SnReMo₂S₈ in Imm2, no. 44, tungsten substitutional on molybdenum, substitution level 1/4
functional: BEEF-vdW
density of states within about 0.4 eV of the Fermi level: 0.111 states/eV per atom

TiNi in Cmcm
functional: r2SCAN+rVV10
density of states within about 0.4 eV of the Fermi level: 0.806 states/eV per atom

La2InGe2 in P4/mbm, Pb substituting for In, 1 in 6
functional: DFT-r2SCAN
density of states within about 0.4 eV of the Fermi level: 0.430 states/eV per atom

FeCeGe₃ in Fmm2, no. 42
functional: DFT-r2SCAN
remark: doubtful: the average over energy may be far from the value at the Fermi level itself, and can even change the other way
density of states within about 0.4 eV of the Fermi level: 1.499 states/eV per atom

Ni₄Sc₈ZnLi₃ in I4/mmm, no. 139
functional: DFT-PBEsol
density of states within about 0.4 eV of the Fermi level: 0.845 states/eV per atom
energy of mixing from LiSc2Ni and ZnSc2Ni in the P4/mmm structure: 2.973 meV/atom

Pd₃Pt₅ in P4/mmm, no. 123, neutral platinum-site vacancy (site 2 of 3), 32 atoms/cell
functional: DFT-PBEsol
density of states within about 0.4 eV of the Fermi level: 1.493 states/eV per atom

pentaniobium trisilicide in Fmmm, no. 69, bismuth substitutional on silicon (site 3 of 3), substitution level 1/12
functional: vdW-DF2
density of states within about 0.4 eV of the Fermi level: 0.522 states/eV per atom

AgNbHf₂ in P4/mmm, no. 123
functional: r2SCAN+D3(BJ)-ATM+SOC
density of states within about 0.4 eV of the Fermi level: 0.975 states/eV per atom

Mo₃K₂As₃ in P6̄m2, no. 187, neutral hydrogen at an interstitial site, 32 atoms/cell
functional: GAM
density of states within about 0.4 eV of the Fermi level: 0.454 states/eV per atom

Ba2Al3 in P-1, Hg substituting for Al (site 1 of 2), 1 in 18
functional: r2SCAN+SOC
density of states within about 0.4 eV of the Fermi level: 0.548 states/eV per atom

Sn₂ScBa₃O₉ in P3̄m1, no. 164, titanium substitutional on tin, substitution level 1/6
functional: DFT-PBEsol
density of states within about 0.4 eV of the Fermi level: 0.608 states/eV per atom
spin polarisation near the Fermi level: -6.32 %
net spin moment of the cell: 0.784 μB
largest spin moment on one atom: 0.046 μB

Pb₃Li₈ in C2/m, no. 12, cadmium substitutional on lead (14-fold site), substitution level 1/9
functional: DFT-PBEsol
density of states within about 0.4 eV of the Fermi level: 0.258 states/eV per atom

WTiMo2Se8 in Cm, S substituting for Se (site 4 of 8), 1 in 16
functional: r2SCAN+D3(BJ)
density of states within about 0.4 eV of the Fermi level: 0.325 states/eV per atom

Ni₃Ru₅ in P3m1, no. 156, copper substitutional on ruthenium (site 2 of 5), Cu doping level: 20%
functional: DFT-PBEsol
density of states within about 0.4 eV of the Fermi level: 1.266 states/eV per atom
spin polarisation near the Fermi level: -14.35 %
net spin moment of the cell: 0.813 μB
largest spin moment on one atom: 0.443 μB

scandium monogermanide in C2/c, no. 15, tin substitutional on germanium, substitution level 1/14
functional: DFT-r2SCAN
density of states within about 0.4 eV of the Fermi level: 0.480 states/eV per atom

SmLa₃N₄ in Pm3̄m, no. 221
functional: r2SCAN+SOC
remark: doubtful: the cells may be in different spin or electronic states, so their differences needn't come from the stated change
density of states within about 0.4 eV of the Fermi level: 0.612 states/eV per atom